DFT results

monoclinic HfO2 (-111), hydroxylated to 2.3 terminal and 2.3 bridging OH per nm², with 4.6 HF adsorbed per nm², 1.31 nm² cell by r2SCAN+rVV10 (remark: a rebuilt layer, which a real surface needn't reach) → ⟨q_Bader⟩ before modification, surface O sites taking up 1 added H -1.29 e, post-modification mean Bader charge of surface O bound to 1 added H -1.23 e, initial mean bond distance to back-bonded Hf neighbours, intact bonds, for surface O that takes up 1 added H 2.123 Å, mean O–Hf back-bond length after modification, intact back bonds of surface O bonded to 1 added H 2.284 Å
α-quartz SiO2(0001) with a geminal silanol density of 9.7 nm⁻², after 9.7 nm⁻² of surface OH was swapped for Cl, 1.44 nm² cell by r2SCAN+rVV10 (remark: a rebuilt layer, which a real surface needn't reach) → ⟨q_Bader⟩ before modification, surface Si sites taking up 2 added Cl 3.35 e, post-modification mean Bader charge of surface Si bound to 2 added Cl 3.22 e, initial mean bond distance to back-bonded O neighbours, intact bonds, for surface Si that takes up 2 added Cl 1.619 Å, mean Si–O back-bond length after modification, intact back bonds of surface Si bonded to 2 added Cl 1.612 Å
initially bare Al(100), after adsorbing 3.1 O per nm², 1.27 nm² cell by r2SCAN+rVV10 (remark: a rebuilt layer, which a real surface needn't reach) → ⟨q_Bader⟩ before modification, surface Al sites taking up 1 added O 0.00 e, post-modification mean Bader charge of surface Al bound to 1 added O 0.63 e, initial mean bond distance to back-bonded Al neighbours, intact bonds, for surface Al that takes up 1 added O 2.838 Å, mean interatomic distance along intact Al–Al back bonds in the modified surface, for surface Al binding 1 added O 2.938 Å
reorganized amorphous Si3N4 surface with NH2 and NH terminations after displacement of 1.7 NH2 nm⁻² by Br, 1.16 nm² cell by r2SCAN+rVV10 (remark: one patch of a glass that a learned potential made) → ⟨q_Bader⟩ before modification, surface Si sites taking up 1 added Br 3.19 e, post-modification mean Bader charge of surface Si bound to 1 added Br 3.08 e, initial mean bond distance to back-bonded N neighbours, intact bonds, for surface Si that takes up 1 added Br 1.767 Å, mean Si–N back-bond length after modification, intact back bonds of surface Si bonded to 1 added Br 1.751 Å
Si(110):H with one H on every top-layer Si atom, after uptake of 1.6 HF per nm², 1.25 nm² cell by r2SCAN+rVV10 (remark: a rebuilt layer, which a real surface needn't reach) → pre-modification mean Bader charge, lifted surface Si bonded to 2 added F 0.67 e, mean Bader charge after the modification, lifted surface Si bonded to 2 F of the added atoms 2.25 e, average length of the intact Si–Si back bonds before surface modification, for a lifted surface Si that binds 2 added F 2.344 Å, ⟨d_Si–Si⟩ of intact back bonds on the modified surface (lifted surface Si bearing 2 added F) 2.356 Å
InGaZnO4 (amorphous, initially bare) after HCl adsorption to a surface coverage of 12.0 per square nanometer, 1.16 nm² cell by r2SCAN+rVV10 (remark: a rebuilt layer, which a real surface needn't reach; one patch of a glass that a learned potential made) → pre-modification mean Bader charge, lifted surface Zn bonded to 4 added Cl 1.28 e, mean Bader charge after the modification, lifted surface Zn bonded to 4 Cl of the added atoms 1.18 e
Ir(111) + 5.2 I/nm² (adsorbed on the bare surface), 0.76 nm² cell by r2SCAN+rVV10 → ⟨q_Bader⟩ before modification, surface Ir sites taking up 1 added I -0.07 e, post-modification mean Bader charge of surface Ir bound to 1 added I -0.03 e, initial mean bond distance to back-bonded Ir neighbours, intact bonds, for surface Ir that takes up 1 added I 2.699 Å, mean interatomic distance along intact Ir–Ir back bonds in the modified surface, for surface Ir binding 1 added I 2.699 Å
surface obtained from bare rutile TiO2(110) by removing 0.9 O per nm² and incorporating 2 Cl for every O lost, 1.15 nm² cell by r2SCAN+rVV10 (remark: a rebuilt layer, which a real surface needn't reach; sensitive to the slab's thickness) → ⟨q_Bader⟩ before modification, surface Ti sites taking up 1 added Cl 2.33 e, post-modification mean Bader charge of surface Ti bound to 1 added Cl 2.31 e, initial mean bond distance to back-bonded O neighbours, intact bonds, for surface Ti that takes up 1 added Cl 1.991 Å, mean Ti–O back-bond length after modification, intact back bonds of surface Ti bonded to 1 added Cl 1.954 Å